compound; space group; case; functional; remark; result
trigonal MgZnTeSe; P3m1, #156; -; HSE06; -; formation energy -1.0 eV/atom
monoclinic Mn₂O(BO₃); P2₁/c, #14; -; r²SCAN+U, with faces that a learned potential relaxed and DFT didn't; -; formation energy of a 5 nm particle, from slabs that a learned potential relaxed and DFT didn't -2.221 eV per atom
tetragonal Ba₅Bi₂O₂; P4/mmm, #123; (112) facet; r²SCAN; -; surface energy 0.5 J/m2
monoclinic Ta₄BS₅; C2/m, #12; -; r²SCAN+rVV10; -; formation energy -1.2 eV/atom
tetragonal Ti₄ZnBi₂; I4/mcm, #140; (110) facet; r²SCAN; on (110), next to Ti; "barrier to splitting gaseous H2 in r2SCAN 0 eV; energy of H2's fragments side by side in r2SCAN -0.62 eV"
cubic BiGa₁₅N₁₆; Im-3m, #229; (411) facet; r²SCAN; perhaps lowered by a distortion; surface energy 0.9 J/m2
rhombohedral perovskite BiAlO₃; -; (01-12) facet; r²SCAN+rVV10; -; surface energy 1.1 J/m2
orthorhombic Cu₂MgSiS₄; Pmn2₁, #31; interstitial H (Hᵢ); r²SCAN+rVV10, against HSE06's band edges; -; "defect's deepest level, from the nearer band edge 1.19 eV; defect's donor level, below the conduction-band bottom 1.91 eV; defect's acceptor level, above the valence-band top 1.19 eV; formation energy of interstitial H⁺ at the valence-band top 0.88 eV"